Simulation summary

r²SCAN+SOC run on (110) Zn₃PtCa surface (No. 63), 20.5 Å thick finished: electronic DOS in a window of about ±0.2 eV centered on the Fermi energy = 0.377 states/eV per atom
DFT-HSE06 run on (100) Pb₂SrF₆ surface (No. 71), 8.3 Å thick finished: mean distance to the closest neighbouring atom = 2.362 angstrom, vertical distance between the film's topmost and bottommost nuclei = 6.171 angstrom, smallest interatomic separation = 2.310 angstrom
HISS run on (001) Al₂NiSr surface (No. 63), 10.7 Å thick finished: electron work function = 3.80 eV
PET-OMat-S (machine-learned potential) run on (101) Zn₄Ca₅Sr surface (No. 123), 10.8 Å thick finished: surface energy σ = 0.58 J m⁻²
HISS run on (110) IrScLiSb surface (No. 216), 9.0 Å thick finished: electron work function = 2.44 eV
DFT-PBEsol run on cobalt metaborate (No. 15) (remark: not the ground state) finished: shear modulus (VRH average) = 120.6 GPa, E_Hill = 304.5 GPa, max. atomic spin moment m_s = 2.563 μ_B, Poisson's ratio (Hill) = 0.263
DFT-r2SCAN run on Pd2AgSn2 (P-3m1) finished: E_form = -0.36 eV/atom
DFT-HSE06 run on In₁₂Os₃Fe (No. 38) finished: computed energy band gap = 0.75 eV
DFT-r2SCAN run on Ge₂SiN₄ (No. 141) finished: cell length a = 5.701 angstrom, c = 8.060 angstrom
DFT-PBEsol run on (100) Zn₂MgTe₃ surface (No. 119), 8.7 Å thick finished: VBM depth below vacuum = 5.40 eV
DFT-r2SCAN run on CaVGe3 (P63/mmc) finished: atomic volume = 18.6 Å³/atom
DFT-PBEsol run on Ca₃Pd₉B₂Sn (No. 164), Cd_Ca center (12-fold site), 1 out of 6 finished: electronic DOS in a window of about ±0.4 eV centered on the Fermi energy = 0.333 states/eV per atom
DFT-r2SCAN run on In₅Te₂Se₂S (No. 160), P_S center, 1 out of 4 finished: electronic DOS in a window of about ±0.4 eV centered on the Fermi energy = 0.376 states/eV per atom
HISS run on CuTiZr, thin (110)-oriented layer, thickness ≈ 9 Å, Li substituted for the outermost Cu finished: electronic DOS in a window of about ±0.2 eV centered on the Fermi energy = 0.421 states/eV per atom, spin polarisation of the electronic states near the Fermi level = -32.32 %, max. atomic spin moment m_s = 1.496 μ_B
HISS run on CaHOF (No. 31) finished: computed energy band gap = 7.91 eV
rev-vdW-DF2 run on MoOBr₃Cl (No. 1) finished: E_mix (ref. MoOBr₄ and MoOCl₄, both I4) = 1.652 meV atom⁻¹
MACE-MPA-0 (machine-learned potential) run on TaPt2Se3Te3 (Cm), (010) surface, 5.8 Å film finished: surface energy σ = 0.50 J m⁻²
r²SCAN+D3(BJ) run on Ti₂Hf₂SSe₇ (No. 156), Sc_Ti center (site 2 of 2), Sc doping level: 25% finished: cell length a = 3.661 angstrom, c = 24.18 angstrom, average nearest-neighbor distance at the 6-coordinate dopant site = 2.649 angstrom, per-atom volume change ΔV/V_0 = 0.801 %
HISS run on (101̄1) Ga₃Pt₃Mg surface (No. 148), 11.0 Å thick finished: electronic DOS in a window of about ±0.2 eV centered on the Fermi energy = 0.248 states/eV per atom
DFT-r2SCAN run on Cu₅Pt₆Sb, thin (001)-oriented layer, approximately 12 Å thick, indexed in the unit cell of the ordered structure finished: electron work function = 5.11 eV
DFT-r2SCAN run on Cu₄P₃Se₄ (No. 2), S_P center (site 2 of 3), 1 out of 12 finished: total spin moment per cell = 1 μ_B, max. atomic spin moment m_s = 0.389 μ_B
DFT-HSE06 run on AlGa₃La (No. 107), Alᵢ⁰ center, 25-atom simulation cell finished: electronic DOS in a window of about ±0.4 eV centered on the Fermi energy = 0.364 states/eV per atom
DFT (LDA) run on SbPbF7 (P-1), Sn substituting for Pb, 1 in 4 (remark: doubtful: it includes the strain energy of another functional's geometry) finished: substitutional energy = 0.38 eV
DFT-PBEsol run on Al₂Mn₂LaC (No. 123), C_Al⁰ center, 24-atom supercell, referenced to the pure elements finished: ΔE_f = 1.14 eV
vdW-DF3-opt2 run on (001) gallium(I) tetrachloroaluminate surface (No. 14), 14.1 Å thick finished: VBM depth below vacuum = 7.32 eV
DFT-PBEsol run on (110) IrTaSi surface (No. 62), 8.1 Å thick finished: electron work function = 4.57 eV
HSE06+D3 run on titanium dichloride (No. 12), 2D sheet, 2 ML finished: computed energy band gap = 0.96 eV
DFT-HSE06 run on (110) CrInCs₂I₆ surface (No. 225), 8.3 Å thick (remark: not the ground state) finished: max. atomic spin moment m_s = 3.312 μ_B
optPBE-vdW run on Ni₅Pt₄, thin (100)-oriented layer, around 8 Å thick, {110} surface in the parent cubic setting, substitutional Fe on the outermost Ni sites finished: electron work function = 4.74 eV
rMS-RPBEl run on Si₄C (No. 5), V_C⁰ center, 40-atom cell, Si-rich growth conditions (remark: doubtful: it includes the strain energy of another functional's geometry) finished: ΔE_f = 2.60 eV
DFT-r2SCAN run on Zn₃AgLa₄ (No. 123), Pd_Ag center, 1 out of 4 finished: cell length a = 3.782 angstrom, c = 14.84 angstrom, average nearest-neighbor distance at the 8-coordinate dopant site = 3.204 angstrom, per-atom volume change ΔV/V_0 = -0.938 %
SOGGA run on (001) InZr₂ surface (No. 12), 6.9 Å thick finished: electron work function = 3.64 eV